## trigonal intermetallic Hf10Ga7 [P-31m, trigonal], (10-12) slab
DFT-r2SCAN results
surface energy: 1.9 J/m²

## hexagonal Pr5Si4 (praseodymium silicide) [P6/mmm, hexagonal], (21-31) slab
DFT-r2SCAN results
surface energy: 1.0 J/m²

## tetragonal BaCuSF [P4/nmm, tetragonal], (101) slab
DFT-r2SCAN results
surface energy: 0.5 J/m²

## monoclinic BaMn3(P2O7)2 [P21/c, monoclinic], (010) slab
r2SCAN+U results
surface energy: 0.7 J/m²

## tetragonal intermetallic KNb2W13Bi2 [P4/nmm, tetragonal], (001) slab
r2SCAN+rVV10 results
surface energy: 0.2 J/m²

## rhombohedral intermetallic Zr2IrAl3 [R-3m, rhombohedral], (11-20) slab
DFT-r2SCAN results
surface energy: 2.0 J/m²

## LaAg3Sb2S6 [R3], (10-11) surface
r2SCAN+rVV10 results
surface energy: 0.4 J/m²

## orthorhombic NaLi3TiTeSe3 [Pnma, orthorhombic], (100) slab
r2SCAN+rVV10 results
surface energy: 0.3 J/m²

## orthorhombic Mg2ZnWN4 (magnesium zinc tungsten nitride) [Pmn21, orthorhombic], (120) slab
r2SCAN+rVV10 results
surface energy: 1.5 J/m²

## Na2TbAu2Te4 [C2/m], (112) surface
DFT-r2SCAN results
surface energy: 0.3 J/m²

## rhombohedral intermetallic TaCo [R-3m, rhombohedral], (01-12) slab
DFT-r2SCAN results
surface energy: 3.0 J/m²

## tetragonal LaRh2Si2 (lanthanum rhodium silicide) [I4/mmm, tetragonal], (105) slab
DFT-r2SCAN results
surface energy: 1.5 J/m²

## triclinic Bi6Cu5O12 (bismuth copper oxide) [P-1, triclinic], (001) slab
r2SCAN+U+rVV10 results
surface energy: 0.3 J/m²

## triclinic Ba7Sr6Hg(O2)14 [P1, triclinic], (01-1) slab
DFT-r2SCAN results
remark: may be polar
surface energy: 0.5 J/m²

## LiGdAg3Ir3(SO4)8 [C2], (100) surface
DFT-r2SCAN results
surface energy: 0.7 J/m²

## Zn2Mn3O8 [P4332], (110) surface
r2SCAN+U results
remark: may be polar
surface energy: 1.4 J/m²